We ran GGA-PBE on KPd2O3 (space group #166) and found that its calculated smallest direct gap is 0.541 eV.